TASK gives an O vacancy with added H near the interface of amorphous SiO2 on amorphous InGaZnO4 (3.3 Å into the amorphous InGaZnO4 from interface 1) (remark: one site in one model; shallow levels aren't counted; the passivant doesn't stay bonded at the defect; includes a wider rearrangement of the stack; its depth differs with its charge) a stable charge with the Fermi level at the VBM of amorphous InGaZnO4 of 3 e and a stable charge with the Fermi level at the CBM of amorphous InGaZnO4 of 1 e.